{"formula": "Sc3Zn2In3", "sg": "P-62m", "xc": "DFT-r2SCAN", "interband ε2 (0.5 eV)": 50, "interband ε2 (0.75 eV)": 34, "interband ε2 (1 eV)": 35, "interband ε2 (1.25 eV)": 31, "interband ε2 (1.5 eV)": 24, "interband ε2 (2 eV)": 19}
{"formula": "Ga4Sr3Ba2", "sg": "P2_1/c", "xc": "DFT-r2SCAN", "states at the Fermi level per eV per atom of its element (Ba 5d)": 0.71, "states at the Fermi level per eV per atom of its element (Sr 4d)": 0.45, "states at the Fermi level per eV per atom of its element (Ga 4s)": 0.007, "states at the Fermi level per eV per atom of its element (Ga 4p)": 0.62}